DFT results

## a single W adatom on Cu(100) with Mn in a quarter of its top layer
RPBE results
remark: not checked against measurements; the adatom is metastable, as it's lower once it enters or rearranges the surface; functionals disagree on its spin; the added element's arrangement is assumed
barrier for replacement of a surface-layer atom by the adatom (exchange process): 0.636 eV

## single W adatom on the Ta(110) surface whose outermost layer is one-quarter In
RPBE results
remark: not checked against measurements; the added element's arrangement is assumed
barrier for replacement of a surface-layer atom by the adatom (exchange process): 0.861 eV